compound; symmetry; case; functional; theoretical smallest direct gap [eV]; lab value
rhombohedral MgBaS2O8; R-3; -; HSE06; 8.223; -
titanium dioxide(B); -; +1% axial strain along [010] at fixed cross-section; HSE06; 4.531; unstrained TiO2 (anatase, I41/amd): smallest direct gap = 3.5 eV
CaTl2GeSe4; I-42m; -; HSE06; 1.396; -
Mg2Zn2S3Se; P3m1; -; HSE06; 3.274; -